DFT results

HSE predicts that interstitial H next to interstitial N in wurtzite GaN (space group P63mc) (charge +1, spin 1/2, about C1 symmetry, nucleus: N with 1 N at 1.34 Å and 2 Ga at 1.91 to 1.92 Å, part of the defect and with the most spin) has a net p spin on the atom (in its PAW sphere) of 0.442 electrons.
HSE predicts that the Sn-vacancy pair (Sn(Zn)–V(Zn)) in wurtzite ZnO (charge +2, spin 1, about Cs symmetry, nucleus: O with 3 Zn at 2.00 to 2.02 Å, with the most spin, mean of 2 alike) has a net p spin on the atom (in its PAW sphere) of 0.693 electrons.
HSE gives the vacancy-H pair (V(In)–H(i)) in bixbyite In2O3 (space group Ia-3) (charge -1, spin 1/2, on the In site with 6 O at a mean 2.19 Å, about C1 symmetry, nucleus: O with 4 In at 2.17 to 2.26 Å, 2.67 Å from the atom with the most spin) (remark: this charge is never the stable one) a net p spin on the atom (in its PAW sphere) of 0.057 electrons.
HSE predicts that a substitutional In impurity at the Al site in α-Al2O3 (charge -1, spin 1/2, about C3 symmetry, nucleus: O with 3 Al at 1.82 to 1.93 Å and 1 In at 2.34 Å, 2.34 Å from the atom with the most spin, mean of 3 alike) (remark: this charge is never the stable one) has a net p spin on the atom (in its PAW sphere) of 0.014 electrons.